First-principles data

## SrYIr4 (F-43m, no. 216)
r²SCAN results
average volume per atom: 18.4 Å³ per atom

## In3NAsSb (Cm, no. 8)
HSE06 results
average volume per atom: 25.7 Å³ per atom

## BAl2N3 (Cc), -2% biaxial strain in the (100) plane
PET-MAD-S 1.6 (machine-learned potential) results
average volume per atom: 8.4 Å³ per atom

## Ru7Al (Fm-3m, no. 225)
PET-MAD-S 1.6 (machine-learned potential) results
average volume per atom: 13.6 Å³ per atom

## SrMgLaIn (P4mm, no. 99)
SCAN+rVV10 results
average volume per atom: 32.5 Å³ per atom

## Mg2ZnO3 (I4/mmm, no. 139), uniaxially strained by -0.8% along [001]
r²SCAN results
average volume per atom: 9.4 Å³ per atom

## Ba2HfTiRh2P4 (C222)
LDA results
average volume per atom: 20.2 Å³ per atom

## TiV2Cr (P4/mmm, no. 123)
r²SCAN results
average volume per atom: 13.7 Å³ per atom

## SrMgAg5 (I-4m2, no. 119)
PET-MAD-S 1.6 (machine-learned potential) results
average volume per atom: 20.7 Å³ per atom

## Li2HgS2 (I4/mmm, no. 139)
PBEsol results
average volume per atom: 20.3 Å³ per atom

## Ba2CaB2Se4O2 (P-1)
PBEsol results
average volume per atom: 22.7 Å³ per atom

## CuNbAl2 (P4/mmm)
r²SCAN results
average volume per atom: 14.8 Å³ per atom

## OsRuFe2P8 (C2/m, no. 12), uniaxially strained by +2% along [001]
PBEsol results
average volume per atom: 13.6 Å³ per atom

## MgIn4As4Se (R3m)
PBEsol+D3(BJ) results
average volume per atom: 27.5 Å³ per atom

## ordered LaGe0.5Si0.5 (Pmc21, no. 26)
vdW-DF3-opt2 results
average volume per atom: 25.9 Å³ per atom

## HfMnCuRh (F-43m, no. 216)
r²SCAN results
average volume per atom: 15.5 Å³ per atom